DFT results

Formula; Symmetry; Case; Method; Remark; Result
SrZn₂MoN₄; Pc; -; DFT (r2SCAN); -; cell volume per atom 14.1 A^3/atom
LuNiO2; C2/m; u: 5.9, double counting: following, bands: pbesol, kelvin: 600; PBEsol+DMFT at 600 K with U = 5.9 eV, paramagnetic; -; "gap in the paramagnetic DMFT spectral function 1.2 eV; largest long-lived local moment of the paramagnet along a single axis from dynamical mean-field theory 1.03 Bohr magnetons; maximum instantaneous local moment along a single axis (DMFT) 1.19 Bohr magnetons"
Fr₂PtSb₂; Cmcm; (130) slab; r²SCAN+rVV10; -; surface energy γ 0.27 J/m2
Ni₄Ge₃Si; P2₁/m; -; DFT (r2SCAN); -; cell volume per atom 12.9 A^3/atom
Ag₃Mn(NO₃)F₆; P1; start: HSE06; DFT (HSE06); -; energy gap E_g of the HSE06 starting point for one-shot GW 2.77 eV
Ba₃BiSnO₄; P4mm; -; DFT (r2SCAN); -; net magnetization 0.00 μ_B/atom
CuCrTiO4; P21/m; -; r²SCAN+U; -; cell volume per atom 10.5 A^3/atom
FeSc₂Te₄; Pm; -; r²SCAN+rVV10; -; calculated smallest direct band-gap energy E_g,dir 0.42 eV
Ga₃SbAs₂; C2; -; r²SCAN+rVV10; -; "crystal density 5.46 g cm⁻³; decomposition energy (negative if stable) 18 meV/atom; cohesive energy per atom 3.35 eV per atom"
Y₁₁Sb₅O₂₈; Pm; -; hybrid DFT (HSE06); -; calculated bandgap energy 3.62 eV
NaCo₂O₄; P2₁/m; -; r²SCAN+U; -; calculated bandgap energy 1.32 eV
Li2CuAsS4; I-4; -; DFT (r2SCAN); -; cell volume per atom 19.6 A^3/atom
Cu₂VO₅; P1̄; -; DFT (r2SCAN); -; ΔH_f -1.45 eV per atom
K₄FeTe₃; P2₁/m; -; PET-OMat, harmonic, on a structure that the potential relaxed and DFT didn't; -; "lowest Γ-point optical phonon frequency from a machine-learned potential (negative if imaginary) 26 1/cm; highest zone-centre mode wavenumber from an ML force field neglecting LO/TO splitting 237 1/cm; lowest vibrational wavenumber among modes that double the unit cell (machine-learned force field, negative when imaginary) 14 1/cm; imaginary soft-mode frequency from an ML potential (most negative value, 0 if none) 0 1/cm; highest phonon frequency from a machine-learned interatomic potential 237 1/cm; average phonon frequency from a machine-learning interatomic potential 90 1/cm"
Sc₂Ir₅AlB₂; Cmmm; -; DFT (r2SCAN); -; bulk modulus B 232 GPa
Ti₇Ge; Cm; -; DFT (r2SCAN); -; net magnetization 0.01 μ_B/atom
ScZr₈Co₉Ni₃Sn₉; P31m; -; DFT (r2SCAN); -; cell volume per atom 17.5 A^3/atom
NaCaGd₂Y₃O₅Br₂Cl₄; Cm; -; DFT (r2SCAN); -; "maximum local magnetic moment 6.89 Bohr magnetons; volume magnetization μ_0M 0.00 T; energy of the lowest non-ferromagnetic order relative to the ferromagnetic state -33 meV per magnetic atom"
LaCoNiIr₃; P6̄m2; -; DFT (r2SCAN); the magnetic order is undecided; "maximum local magnetic moment 1.87 Bohr magnetons; volume magnetization μ_0M 0.00 T; modulus of the electron spin polarization P(E_F) 0.00 %; energy of the lowest non-ferromagnetic order relative to the ferromagnetic state -1 meV per magnetic atom"
Cu₂ZrO₄; R3̄m; -; DFT (r2SCAN); -; calculated bandgap energy 0.00 eV
Mg₃IrO₆; R3; -; DFT (r2SCAN); -; "G 82 GPa; modulus of elasticity 210 GPa"
Sc₂Fe₃Si₃; P4/nmm; compare: mixture; LDA against the same mixture relaxed again; -; energy above the competing phase assemblage in the local-density approximation 54 meV/atom
Sr2RhO5; Pna21; -; DFT (r2SCAN); -; net magnetization 0.00 μ_B/atom
Ti₆Fe₂₄AlSi₁₇; Immm; (112) slab, non-spin-polarized; DFT (r2SCAN); -; surface energy γ 2.99 J/m2